First-principles data

We ran rev-vdW-DF2 on the SnSe2 monolayer supported on a polar α-In2Se3-like In2S3 monolayer (1×1 on 1×1 cells, the polar layer strained to fit, the polar layer's dipole away from SnSe2, which lies on its sixfold side) (remark: not checked against measurements) and found that its valence band maximum relative to the vacuum above is -6.165 eV and its conduction band minimum relative to the vacuum above is -5.857 eV.